First-principles data

* gaseous ZnMePh, name: methyl(phenyl)zinc: binary-encounter-Bethe (BEB) theory on Hartree-Fock orbitals with an ωB97M-V threshold (remark: not checked against measurements) total ionisation cross section σ_ion for 10 eV electrons 0.426 Å², total ionisation cross section σ_ion for 12 eV electrons 1.44 Å², total ionisation cross section σ_ion for 15 eV electrons 3.36 Å², total ionisation cross section σ_ion for 20 eV electrons 7.19 Å², total ionisation cross section σ_ion for 30 eV electrons 12.7 Å², total ionisation cross section σ_ion for 50 eV electrons 17.4 Å²
* gaseous AlCl(NH2)2, name: diamidochloroaluminium: binary-encounter-Bethe (BEB) theory on Hartree-Fock orbitals with an ωB97M-V threshold (remark: not checked against measurements) total ionisation cross section σ_ion for 10 eV electrons 0.0272 Å², total ionisation cross section σ_ion for 12 eV electrons 0.342 Å², total ionisation cross section σ_ion for 15 eV electrons 1.54 Å², total ionisation cross section σ_ion for 20 eV electrons 3.99 Å², total ionisation cross section σ_ion for 30 eV electrons 7.42 Å², total ionisation cross section σ_ion for 50 eV electrons 10.2 Å²
* gaseous PH2(OtBu), name: (tert-butoxy)phosphine: binary-encounter-Bethe (BEB) theory on Hartree-Fock orbitals with an ωB97M-V threshold (remark: not checked against measurements) total ionisation cross section σ_ion for 10 eV electrons 0.0988 Å², total ionisation cross section σ_ion for 12 eV electrons 0.500 Å², total ionisation cross section σ_ion for 15 eV electrons 1.64 Å², total ionisation cross section σ_ion for 20 eV electrons 4.91 Å², total ionisation cross section σ_ion for 30 eV electrons 10.1 Å², total ionisation cross section σ_ion for 50 eV electrons 14.5 Å²
* gaseous CrI3, name: chromium triiodide: binary-encounter-Bethe (BEB) theory on Hartree-Fock orbitals with an ωB97M-V threshold (remark: not checked against measurements; its ionization threshold is unsure; Hartree-Fock's electronic state may differ from DFT's) total ionisation cross section σ_ion for 10 eV electrons 0.238 Å², total ionisation cross section σ_ion for 12 eV electrons 2.12 Å², total ionisation cross section σ_ion for 15 eV electrons 5.47 Å², total ionisation cross section σ_ion for 20 eV electrons 10.1 Å², total ionisation cross section σ_ion for 30 eV electrons 15.1 Å², total ionisation cross section σ_ion for 50 eV electrons 17.9 Å²
* gaseous Rh(hfac)(C2H4), name: (ethylene)(hexafluoroacetylacetonato)rhodium: binary-encounter-Bethe (BEB) theory on Hartree-Fock orbitals with an ωB97M-V threshold (remark: not checked against measurements; Hartree-Fock's electronic state may differ from DFT's) total ionisation cross section σ_ion for 10 eV electrons 0.539 Å², total ionisation cross section σ_ion for 12 eV electrons 1.27 Å², total ionisation cross section σ_ion for 15 eV electrons 2.89 Å², total ionisation cross section σ_ion for 20 eV electrons 6.32 Å², total ionisation cross section σ_ion for 30 eV electrons 13.8 Å², total ionisation cross section σ_ion for 50 eV electrons 21.8 Å²
* gaseous Pd(PF3)2, name: bis(trifluorophosphine)palladium: binary-encounter-Bethe (BEB) theory on Hartree-Fock orbitals with an ωB97M-V threshold (remark: not checked against measurements; Hartree-Fock's electronic state may differ from DFT's) total ionisation cross section σ_ion for 10 eV electrons 0.0831 Å², total ionisation cross section σ_ion for 12 eV electrons 0.436 Å², total ionisation cross section σ_ion for 15 eV electrons 1.43 Å², total ionisation cross section σ_ion for 20 eV electrons 3.21 Å², total ionisation cross section σ_ion for 30 eV electrons 7.58 Å², total ionisation cross section σ_ion for 50 eV electrons 12.4 Å²
* gaseous Hf(CH2SiMe3)Cl3, name: trichloro(trimethylsilylmethyl)hafnium: binary-encounter-Bethe (BEB) theory on Hartree-Fock orbitals with an ωB97M-V threshold (remark: not checked against measurements; Hartree-Fock's electronic state may differ from DFT's) total ionisation cross section σ_ion for 10 eV electrons 0.0272 Å², total ionisation cross section σ_ion for 12 eV electrons 0.339 Å², total ionisation cross section σ_ion for 15 eV electrons 2.54 Å², total ionisation cross section σ_ion for 20 eV electrons 9.17 Å², total ionisation cross section σ_ion for 30 eV electrons 18.1 Å², total ionisation cross section σ_ion for 50 eV electrons 25.2 Å²
* gaseous Sn(SiH3)4, name: tetrakis(silyl)tin: binary-encounter-Bethe (BEB) theory on Hartree-Fock orbitals with an ωB97M-V threshold (remark: not checked against measurements) total ionisation cross section σ_ion for 10 eV electrons 0.594 Å², total ionisation cross section σ_ion for 12 eV electrons 2.14 Å², total ionisation cross section σ_ion for 15 eV electrons 5.29 Å², total ionisation cross section σ_ion for 20 eV electrons 11.1 Å², total ionisation cross section σ_ion for 30 eV electrons 18.4 Å², total ionisation cross section σ_ion for 50 eV electrons 22.3 Å²
* gaseous SiCl(OEt), name: chloro(ethoxo)silicon: binary-encounter-Bethe (BEB) theory on Hartree-Fock orbitals with an ωB97M-V threshold (remark: not checked against measurements) total ionisation cross section σ_ion for 10 eV electrons 0.0583 Å², total ionisation cross section σ_ion for 12 eV electrons 0.450 Å², total ionisation cross section σ_ion for 15 eV electrons 1.61 Å², total ionisation cross section σ_ion for 20 eV electrons 4.37 Å², total ionisation cross section σ_ion for 30 eV electrons 8.45 Å², total ionisation cross section σ_ion for 50 eV electrons 11.8 Å²
* gaseous LaOBr, name: bromooxolanthanum: binary-encounter-Bethe (BEB) theory on Hartree-Fock orbitals with an ωB97M-V threshold (remark: not checked against measurements; Hartree-Fock's electronic state may differ from DFT's) total ionisation cross section σ_ion for 10 eV electrons 0.151 Å², total ionisation cross section σ_ion for 12 eV electrons 1.25 Å², total ionisation cross section σ_ion for 15 eV electrons 3.32 Å², total ionisation cross section σ_ion for 20 eV electrons 5.91 Å², total ionisation cross section σ_ion for 30 eV electrons 8.83 Å², total ionisation cross section σ_ion for 50 eV electrons 11.2 Å²
* gaseous HfF4(PMe3), name: tetrafluoro(trimethylphosphine)hafnium: binary-encounter-Bethe (BEB) theory on Hartree-Fock orbitals with an ωB97M-V threshold (remark: not checked against measurements; Hartree-Fock's electronic state may differ from DFT's) total ionisation cross section σ_ion for 10 eV electrons 0.00575 Å², total ionisation cross section σ_ion for 12 eV electrons 0.301 Å², total ionisation cross section σ_ion for 15 eV electrons 0.885 Å², total ionisation cross section σ_ion for 20 eV electrons 3.68 Å², total ionisation cross section σ_ion for 30 eV electrons 9.47 Å², total ionisation cross section σ_ion for 50 eV electrons 15.1 Å²
* gaseous TeBr3, name: tellurium tribromide: binary-encounter-Bethe (BEB) theory on Hartree-Fock orbitals with an ωB97M-V threshold (remark: not checked against measurements) total ionisation cross section σ_ion for 10 eV electrons 0.143 Å², total ionisation cross section σ_ion for 12 eV electrons 0.899 Å², total ionisation cross section σ_ion for 15 eV electrons 3.56 Å², total ionisation cross section σ_ion for 20 eV electrons 7.93 Å², total ionisation cross section σ_ion for 30 eV electrons 12.9 Å², total ionisation cross section σ_ion for 50 eV electrons 16.1 Å²
* gaseous In(SiH3)3, name: tris(silyl)indium: binary-encounter-Bethe (BEB) theory on Hartree-Fock orbitals with an ωB97M-V threshold (remark: not checked against measurements) total ionisation cross section σ_ion for 10 eV electrons 0.618 Å², total ionisation cross section σ_ion for 12 eV electrons 1.63 Å², total ionisation cross section σ_ion for 15 eV electrons 4.12 Å², total ionisation cross section σ_ion for 20 eV electrons 8.54 Å², total ionisation cross section σ_ion for 30 eV electrons 14.1 Å², total ionisation cross section σ_ion for 50 eV electrons 17.6 Å²
* gaseous Ru(allyl)Br(CO)3, name: (allyl)bromotricarbonylruthenium: binary-encounter-Bethe (BEB) theory on Hartree-Fock orbitals with an ωB97M-V threshold (remark: not checked against measurements; Hartree-Fock's electronic state may differ from DFT's) total ionisation cross section σ_ion for 10 eV electrons 0.303 Å², total ionisation cross section σ_ion for 12 eV electrons 1.45 Å², total ionisation cross section σ_ion for 15 eV electrons 3.74 Å², total ionisation cross section σ_ion for 20 eV electrons 7.79 Å², total ionisation cross section σ_ion for 30 eV electrons 14.9 Å², total ionisation cross section σ_ion for 50 eV electrons 21.2 Å²
* gaseous SiCl2(py), name: dichloro(pyridine)silicon: binary-encounter-Bethe (BEB) theory on Hartree-Fock orbitals with an ωB97M-V threshold (remark: not checked against measurements) total ionisation cross section σ_ion for 10 eV electrons 0.601 Å², total ionisation cross section σ_ion for 12 eV electrons 1.48 Å², total ionisation cross section σ_ion for 15 eV electrons 4.05 Å², total ionisation cross section σ_ion for 20 eV electrons 8.52 Å², total ionisation cross section σ_ion for 30 eV electrons 15.0 Å², total ionisation cross section σ_ion for 50 eV electrons 20.2 Å²
* gaseous ZrH(NHMe)3, name: hydridotris(methylamido)zirconium: binary-encounter-Bethe (BEB) theory on Hartree-Fock orbitals with an ωB97M-V threshold (remark: not checked against measurements; Hartree-Fock's electronic state may differ from DFT's) total ionisation cross section σ_ion for 10 eV electrons 0.260 Å², total ionisation cross section σ_ion for 12 eV electrons 1.36 Å², total ionisation cross section σ_ion for 15 eV electrons 3.34 Å², total ionisation cross section σ_ion for 20 eV electrons 7.64 Å², total ionisation cross section σ_ion for 30 eV electrons 13.9 Å², total ionisation cross section σ_ion for 50 eV electrons 19.1 Å²